DFT results

DFT-r2SCAN gives an O atom (bonded to 1 In, 1 Ga and 1 Zn; 2.55 Å from the defect) at an O vacancy holding two H (charge 0; as two H on metals; the missing O was bonded to 2 In and 2 Zn; nearest metals In at 2.0 Å, Zn at 2.2 Å, In at 2.3 Å, Zn at 2.5 Å and Zn at 3.5 Å) in a-InGaZnO$_4$ at a low density of 5.53 g/cm³ (remark: such values missed their lab check; a learned potential made the glass) a nuclear quadrupole coupling constant C_Q of ¹⁷O of 5.13 MHz and a quadrupole asymmetry parameter η of 0.82. DFT-HSE06 predicts that a substitutional O impurity in diamond (C) (charge-neutral, N↑ − N↓ = 2) (remark: from a small supercell, whose images affect the defect strongly) has a d_O–C (2 nearest C) of 1.41 Å, an O–C bond-stretching stiffness for each of the 2 C atoms closest to O of 18.0 eV/Å², an O–C distance (3rd to 4th nearest C atoms) of 2.01 Å and an O–C stretching force constant for the 3rd to 4th nearest C atoms of 6.7 eV/Å². HSE06 on r2SCAN geometries gives an O atom (bonded to 2 In and 1 Ga; 2.86 Å from the defect) at interstitial H (charge +1; as a hydroxyl; nearest metals Ga at 2.5 Å, Zn at 2.7 Å, In at 2.8 Å, Ga at 3.4 Å and Ga at 3.4 Å) in amorphous multicomponent oxide with In, Ga and Zn cations in a mole ratio of 1:3:2 (remark: such values missed their lab check; a learned potential made the glass) a nuclear quadrupole coupling constant C_Q of ¹⁷O of 5.96 MHz. HSE06 ΔSCF predicts that an N atom (bonded to 4 Ga at 1.89 to 2.05 Å; 4.7 Å from the defect's centre; 1.2 Å into the GaN from the interface at the N face (000-1) of GaN) at an N vacancy (charge +3; 5.9 Å into the GaN from the interface at the N face (000-1) of GaN) in a stack of SiO2 on the polar faces of GaN (remark: atoms' shifts narrowly missed their lab check; one small model of the interface; not converged with the cell's size) has a defect-induced shift in the N 1s binding energy of the same atom of 0.54 eV. r2SCAN + a Boltzmann size-effect model predicts that cubic Mo in Im$\bar{3}$m ((001) surface orientation, [100] transport direction, no grain boundaries, purely diffuse surface scattering) (remark: not checked against measurements) has an electrical resistivity at T = 295 K for a square cross-section interconnect line with 5 nm width of 18.5 uOhm cm, an electrical resistivity at T = 295 K for a square cross-section interconnect line with 10 nm width of 12.1 uOhm cm and an electrical resistivity at T = 295 K for a square cross-section interconnect line with 20 nm width of 8.72 uOhm cm. DD-RSH-CAM predicts that an interstitial Cr atom in sapphire (Al$_2$O$_3$) has a nearest-neighbour Cr–O distance, charge state +2 of 1.97 Å, a nearest-neighbour Cr–O distance, charge state +1 of 2.04 Å and a nearest-neighbour Cr–O distance, charge state 0 of 2.10 Å. DFT-r2SCAN gives an In atom (neighbours O at 2.09, 2.11, 2.11, 2.19 and 2.34 Å; nearest metal In at 3.05 Å; 2.17 Å from the defect) at an O vacancy (charge +1; the missing O was bonded to 2 In and 1 Ga; nearest metals Ga at 2.0 Å, In at 2.1 Å, In at 2.2 Å, Ga at 3.7 Å and In at 3.7 Å) in a-InGaO (In:Ga = 1:1) (remark: not checked against measurements; a learned potential made the glass; this method's Ga and In couplings were 30 to 70% too small in two measured radicals; the isotropic part lacks core polarization; this form is never the stable one in HSE06) a ¹¹⁵In isotropic hyperfine coupling constant of 523 MHz, a smallest-magnitude principal value of the ¹¹⁵In hyperfine tensor of 503 MHz, an A$_{mid}$(¹¹⁵In) (hyperfine principal value of intermediate magnitude) of 503 MHz and a principal ¹¹⁵In hyperfine coupling constant of greatest magnitude of 565 MHz. LAK on r2SCAN geometries gives an O atom (neighbours Zn at 2.03 Å (which has 4 O), In at 2.18 Å (5 O), In at 2.19 Å (5 O), In at 2.21 Å (5 O); 2.37 Å from the defect) at an O vacancy holding two H (charge +1; as two H on metals; the missing O was bonded to 3 In and 1 Zn; nearest metals In at 2.0 Å, Zn at 2.1 Å, In at 2.3 Å, In at 2.5 Å and Zn at 3.6 Å) in amorphous multicomponent oxide with In, Ga and Zn cations in a mole ratio of 2:1:2 (remark: a learned potential made the glass; the structure isn't a minimum in HSE06; this form is never the stable one in HSE06) an atomic s spin population ρ$_s$ in the PAW sphere of 0.003 electrons and a l = 1 projected spin population in the atom's PAW augmentation sphere of 0.078 electrons. rev-vdW-DF2 predicts that the decomposition of surface-bound CH$_3$CCH to surface-bound CH$_2$CCH and hydrogen adatom on Cu(111) (remark: not checked against measurements) has a reaction energy with each species adsorbed separately of 0.76 eV. ωB97M-V//PBE0-D3(BJ) predicts that the gas-phase reaction SiF3(SMe) → SiF3 + SMe (remark: not checked against measurements) has a BDE at 298 K of 394.1 kJ/mol, a G(products) − G(reactants) at 298 K and 1 bar of 345 kJ/mol, a G(products) − G(reactants) at 500 K and 1 bar of 311 kJ/mol and a G(products) − G(reactants) at 700 K and 1 bar of 277 kJ/mol. optB88-vdW//rev-vdW-DF2 predicts that the step in which adsorbed IrF$_6$ and adsorbed Al react to give adsorbed IrF$_5$ and adsorbed AlF on Ir(111) (remark: the same calculation in rev-vdW-DF2 missed its lab check; the barrier may be too low, as DFT didn't follow the whole path) has an E$_{act}$ vs. separately adsorbed reactants of 0.05 eV. r2SCAN+rVV10 gives the band of the antisymmetric deformation of GeH3 bonded to Si (4 modes per cell) at the reacting site after the step Ge2H6(g) → GeH3* + GeH3* (at the two atoms of one dimer (bare Si and bare Si)) on otherwise H-covered Si(001)-2×1 (2.4 nm² cell) (remark: not checked against measurements; this method's intensities are noisy on Si and Ge, and weak ones by twofold or more; the product may have lower forms) an infrared intensity I$_⊥$ (per cell, field perpendicular to the surface plane) of 2.4 km/mol. r2SCAN ΔSCF on r2SCAN+rVV10 geometries predicts that a Mo atom (in a molecule with no bond to the surface; bonded to 12 C) of intact adsorbed Mo(C6H6)2 on amorphous SiO$_2$ with a surface OH density of 4.1 nm⁻² (areal coverage of 0.69 per square nanometer) (remark: not checked against measurements; one small patch, and a learned potential made the glass; the surface is metastable, as it has a lower form; less sure for a transition metal in a compound) has a Mo 3d5/2 BE shift from Mo with 12 bonded C neighbors in Mo(C$_6$H$_6$)$_2$ vapor of 0.22 eV, an initial-state Mo 3d5/2 chemical shift referenced to Mo bonded to 12 C atoms in the free Mo(C$_6$H$_6$)$_2$ molecule of 0.92 eV and a Mo 3d5/2 core-level shift minus its initial-state part, relative to Mo bonded to 12 C in gas-phase Mo(C$_6$H$_6$)$_2$ of -0.70 eV. scalar-relativistic r2SCAN predicts that an isolated pair of neutral Ga and Rb atoms (lowest electronic state found, spin-unrestricted) has a net unpaired electron count at an internuclear distance of 0.6 Å of 4, a net unpaired electron count at an internuclear distance of 0.7 Å of 2, a net unpaired electron count at an internuclear distance of 0.8 Å of 2, a net unpaired electron count at an internuclear distance of 0.9 Å of 2, a net unpaired electron count at an internuclear distance of 1 Å of 2 and a net unpaired electron count at an internuclear distance of 1.1 Å of 2. optB88-vdW//rev-vdW-DF2 predicts that the reaction Al(iPr-amd)* → Al* + iPr-amd* on Co(0001) (iPr-amd: N,N'-diisopropylacetamidinate) (remark: this method puts whole depositions too far uphill) has a reaction energy with each species adsorbed separately of 1.17 eV. HSE06-D3//r2SCAN+rVV10 predicts that O$_2$ on a free-standing MoS$_2$ monolayer (molecular adsorbate, areal density 0.72 nm⁻²) (remark: not checked against measurements) has an adsorption energy (negative if bound) of -0.11 eV. ωB97M-V/SMD//B3LYP-D4 gives the first transition state in the aqueous cleavage of the Si-N bond of Si(OH)3-NH2 (a cluster model of silicon nitride) by water (helped by acetic acid) (3 further explicit waters, etchant at 1 mol/L, associative path; at this point: Si-O forms and H transfer) a Si-N WBO (bond to leaving group) of 0.49, a charge of the central Si in Knizia's intrinsic atomic orbital scheme of 1.88 e, an IAO partial charge of the leaving nitrogen atom of -0.77 e and a WBI(Si–O, forming) of 0.20. LDA on PBEsol geometries predicts that randomly placed Al atoms on V sites in Al3V in I4/mmm (D022 structure, 6.2 per 100 lattice sites, or 25% of the V sites) has a Fermi-level DOS per atom of 0.37 states/(eV atom). rev-vdW-DF2 gives the reaction RuH2(PF3)4(g) + 3 [AlH(CH3)2]2(g) → RuAl6(s) + 4 PF3(g) + 4 H2(g) + 12 CH3(g) (remark: this method missed its lab check, putting depositions too far uphill) an electronic energy of reaction of 23.32 eV, a Gibbs free energy of reaction at 200 °C and 1 bar partial pressure of each gas of 11.31 eV, a Gibbs free energy of reaction at 300 °C and 1 bar partial pressure of each gas of 9.13 eV and a Gibbs free energy of reaction at 400 °C and 1 bar partial pressure of each gas of 6.97 eV. harmonic transition-state theory on rev-vdW-DF2 gives the step in which adsorbed NH$_3$ and adsorbed O react to give adsorbed NH$_2$ and adsorbed OH on Ru(0001) (remark: this method missed its lab check on barriers) a common logarithm of the rate constant of the forward reaction in s⁻¹ per site, at 200 °C and unit coverages of 1.0, a common logarithm of the rate constant of the forward reaction in s⁻¹ per site, at 300 °C and unit coverages of 3.0, a common logarithm of the rate constant of the forward reaction in s⁻¹ per site, at 400 °C and unit coverages of 4.4 and a log10 of the reverse rate constant in s⁻¹ at 300 °C, per site at unit coverages of 8.0. r2SCAN+rVV10 predicts that a polar o-phase (Pca21) HfO$_2$ (110) film with 5 layers of metal ions and vacuum on both sides (c as the polar axis, unpassivated) (remark: not checked against measurements) has an effective coordination number in cation layer 1, counted from the surface with the higher vacuum level of 4.5, an effective coordination number in cation layer 2, counted from the surface with the higher vacuum level of 6.7, an effective coordination number in cation layer 3, counted from the surface with the higher vacuum level of 6.8, an effective coordination number in cation layer 4, counted from the surface with the higher vacuum level of 6.7 and an effective coordination number in cation layer 5, counted from the surface with the higher vacuum level of 5.3. rev-vdW-DF2 on r2SCAN+rVV10 geometries gives the reaction Si-N + H2O → Si-OH + H-N of one molecule with one Si-N bond in amorphous Si$_{40}$O$_{40}$N$_{18}$C$_{10}$H$_{14}$ cell representing SiOCN with 11 at.% H (for one typical Si–N bond of length 1.72 Å, Si bound to 2 O and 2 N, departing N bound to 3 Si, Si–N–Si angles of 122° and 127° to this bond) (remark: barely checked against measurements; the glass is a bond-switching model; probably about 0.2 eV too low, to judge by coupled cluster on molecules; the attacked bond doesn't fully break) a barrier height ΔE‡ relative to the infinitely separated molecule and glass of 1.23 eV and an activation energy E$_a$ from the lowest-energy pre-reaction state at the bond of 1.46 eV. ωB97X-D3(BJ) predicts that an intermediate of the gas-phase reaction Zr(N(CH3)2)4 + cyclo[OSiH2OSiH2] → Zr(OSiH2OSiH2N(CH3)2)(N(CH3)2)3 (singlet, with both the old and the new bonds; second reactant: a molecular model of a siloxane ring of two Si; surface modeled: silica) has an entropy relative to the separated reactants at 298 K and 1 bar of -195.4 J/(mol K) and a net Hirshfeld charge on the first reactant moiety of 0.19 e. r2SCAN+rVV10 predicts that single Sn adatom on a free-standing pristine 1T-HfS$_2$ monolayer (as adsorbed, periodic sheet model with 48 atoms) (remark: the spin state depends on the k-mesh) has an E$_{HOMO}$ vs. vacuum level on the side with the atom of -4.65 eV and a LUMO level, with the atom-side vacuum level as zero of -4.56 eV. HSE06 on r2SCAN+rVV10 geometries gives tetragonal (P42/nmc) Hf0.5Zr0.5O2 with Y on 12.5% of the cation sites and compensating vacancies on 3.12% of the O sites (stress-free, one quasi-random Hf14Zr14Y4O62 cell) (remark: the same calculation in r2SCAN+rVV10 missed its lab check) a ΔE relative to the polar Pca2_1 phase of -11.6 meV per formula unit. B2GP-PLYP-D3(BJ)//ωB97X-D3(BJ) gives the gas-phase dissociative ionization e⁻ + Mo(NtBu)2Br2 → Mo(NtBu)Br2⁺ + NtBu + 2 e⁻ (remark: not checked against measurements; the double hybrid and the other functionals disagree) a thermochemical reaction threshold ΔE(0 K) of 12.72 eV. r2SCAN on r2SCAN+rVV10 geometries predicts that a t-Hf$_{0.5}$Zr$_{0.5}$O$_2$ (101) slab in vacuum (P42/nmc, 6 cation layers) (indexing cell: 3.6 × 3.6 × 5.2 Å, cation order: alternating Hf/Zr planes, surface cell: 1×2, adsorbates: none) (remark: not checked against measurements) has a specific surface energy (mean of both faces) of 1.25 J/m², a relative energy ΔE referenced to monoclinic P21/c bulk of 407.2 meV per cation, an energy of the parent bulk crystal relative to the bulk monoclinic (P21/c) phase of 114.1 meV per cation and a vacuum-level difference ΔE$_{vac}$ between the two sides (absolute value) of 0.04 eV. r2SCAN+rVV10 gives a C atom (in CO; bonded to O, and to 2 Ru of the surface) of reacted W(CO)6 (split into C4O4W (on Al and Ru) and 2 × CO (on Ru)) on bare RuAl(110) (coverage 1.00 per nm²) (remark: other products may be lower) a C–O bond length of 1.18 Å, a minimum C–Ru bond distance to the substrate of 1.88 Å, a max. C-Ru bond length (adsorbate-substrate) of 2.29 Å and a height along the surface normal, measured from the adsorbate-free slab's topmost heavy atom of 1.6 Å. RPBE ΔSCF on r2SCAN+rVV10 geometries predicts that a Si atom (in C3H9Si; bonded to 3 C, and to N of the surface) of the adsorbed product of the step SiMe3Cl → SiMe3* + Cl* on clean TiN(100) surface (areal coverage of 0.86 per square nanometer) (remark: not checked against measurements; the product may have lower forms) has a ΔBE(Si 2p3/2) vs. Si bonded to 3 C and Cl in Me3SiCl(g) after adding Φ of the adsorbate-free surface of -2.68 eV. DFT-r2SCAN gives a Co atom occupying a Ta lattice site in trigonal Ta$_2$N in P$\bar{3}$1m a Bader charge on Co of 0.28 e, a local magnetic moment on Co of 1.88 μB, a relaxation volume ΔV$_{rel}$ of -3.2 Å3 and a shortest cobalt-nitrogen distance of 2.08 Å. DFT-r2SCAN gives tetragonal AlNaGe in P4/nmm (relaxed using the r2SCAN functional) an a-axis ρ₀λ figure of merit in the constant-mean-free-path approximation of 71.2 ×10⁻¹⁶ Ω m², a ρλ along the c axis at constant λ of 883 ×10⁻¹⁶ Ω m² and a ρλ product (constant mean free path, from the direction-averaged conductivity) of 103 ×10⁻¹⁶ Ω m². r2SCAN molecular dynamics predicts that one impact of a neutral 25 eV He atom on bare W(100) surface (incidence ⊥ surface, top-layer W 1.87 Å off the incident axis, another W 0.60 Å off it at depth 1.5 Å, slab T = 0 K, depth from the top host atom (+ below, − above)) (remark: one trajectory, not a mean) has a kinetic energy of the target slab 12 fs into the simulation of 0.27 eV, a kinetic energy of the target slab 12.9 fs into the simulation of 0.61 eV, a kinetic energy of the target slab 17.5 fs into the simulation of 1.11 eV, a kinetic energy of the target slab 22.7 fs into the simulation of 1.81 eV, a kinetic energy of the target slab 26.8 fs into the simulation of 1.73 eV and a kinetic energy of the target slab 30.7 fs into the simulation of 1.56 eV.